amorphous SiO₂ film surface with an areal OH density of 4.1/nm², reaction GeH4 → GeH3* + H* (with the H going to the surface's O, opening one of the surface's Si-O bonds), simulation cell cross-section 1.45 nm² / r²SCAN+rVV10 (remark: one patch of a glass that a learned potential made; the reference surface relaxed to a lower form; the slab has a lower form) / H–O separation at the saddle point for the bond that forms 1.20 angstrom / Ge–Si separation at the saddle point for the bond that forms 2.70 angstrom / Ge–H separation at the saddle point for the bond that breaks 1.87 angstrom / O–Si separation at the saddle point for the bond that breaks 1.84 angstrom / minimum possible magnitude of the transition state's imaginary frequency 1116 cm⁻¹